{"compound": "Cu5Si2S7", "space_group": "P1", "system": "Ga substituting for Si, 1 in 4", "method": "r²SCAN", "substitution energy [eV]": 0.05}
{"compound": "RuIr3", "space_group": "No. 139", "system": "Co_Ir (site 2 of 2), 1 in 24", "method": "TM", "remark": "doubtful: it includes the strain energy of another functional's geometry", "substitution energy [eV]": 0.31}